According to rev-vdW-DF2, B adatom on Ru(10$\bar{1}$5) has a d(B_ads–Ru_surf), shortest of 2.09 Å.